Computed values

- one Cd atom on free-standing monolayer 1T-ZrS2 with one S vacancy in the upper face, at the transition state for passing through: r2SCAN+rVV10 (remark: the spin state depends on the k-mesh) Hirshfeld magnetic moment of Cd 0.00 Bohr magnetons, M_tot 0.0 Bohr magnetons